Calculated properties

When the recoil ejection of F from the surface of pristine Mo(100) after an uptake of 1.3 F atoms nm⁻² (5.767 eV F recoil perpendicular to and away from the surface, outermost site, 2 F–Mo surface bonds, cell area 0.79 nm², 0 K, one run) is calculated with r²SCAN molecular dynamics (remark: the fragment may still share charge with the slab where its flight was stopped), the force pulling the F back (at 7.25 fs) is 2.68 eV/Å, the force pulling the F back (at 15.54 fs) is 2.37 eV/Å, the force pulling the F back (at 23.63 fs) is 1.71 eV/Å, the force pulling the F back (at 35.03 fs) is 1.03 eV/Å and the force pulling the F back (at 48.22 fs) is 0.43 eV/Å.